First-principles data

elementary step Ti(NH)I3* → TiNI3* + H* at the N/Ti-terminated (100) surface of TiN; harmonic transition-state theory on rev-vdW-DF2 (remark: this method missed its lab check on barriers); log₁₀ of the forward rate constant k_f (s⁻¹) at 200 °C: -2.6; log₁₀ of the forward rate constant k_f (s⁻¹) at 300 °C: 0.1; log₁₀ of the forward rate constant k_f (s⁻¹) at 400 °C: 1.9; 300 °C reverse rate constant per site at unit coverages, log10(k/s⁻¹): 8.0
a-InGaO (In:Ga = 1:1), O atom (bonded to 2 In and 1 Ga; to 3 In and 1 Ga without the defect; 2.44 Å from the defect) at an O vacancy (charge +2; the missing O was bonded to 4 In; nearest metals In at 2.1 Å, In at 2.2 Å, In at 2.5 Å, In at 2.7 Å and Ga at 3.7 Å); LAK on r2SCAN geometries (remark: such values missed their lab check; a learned potential made the glass; the sign means little, as η is near 1); NQCC C_Q for ¹⁷O: -4.14 MHz